PBEsol gives the band of the Si-O stretch of O bonded to Hf and Si (mixed with the antisymmetric Hf-O stretch of O bonded to Hf and Si; the lower in wavenumber of 2 such; one mode per cell) at the reacting site after the step Hf-O-H* + SiCl4 → Hf-O-SiCl3* + HCl (earlier: HfCl4 binds at O-H and loses Cl as HCl, then H2O replaces the grafted group's Cl with OH, releasing HCl (three times)) on (101) surface of α-cristobalite SiO2 with 4.9 Q³ silanols/nm² (cell area 1.6 nm²) (remark: such values missed their lab check in r2SCAN+rVV10; another conformer than in r2SCAN+rVV10; the product may have lower forms) a harmonic wavenumber of 998 cm-1.